Simulation summary

| Compound | Case | Method | Remark | Shortest bond length Ir-Ir [Å] | Longest bond length Ir-Ir [Å] | Bond length Ir-Ga (to the adsorbate) [Å] |
|---|---|---|---|---|---|---|
| Ir(111), with a quarter layer of O in fcc hollows (2×2) | surface Ir atom (bonded to 9 Ir, and to Ga of the adsorbate; 1.2 Å below the adsorbate-free surface's top heavy atom; one of 2 alike) beside reacted GaEt3 (split into C2H5Ga (on Ir and O), C2H5 (on O) and C2H5 (on Ir)), coverage 0.98 per nm² | r2SCAN+rVV10 | other products may be lower | 2.64 | 2.78 | 2.53 |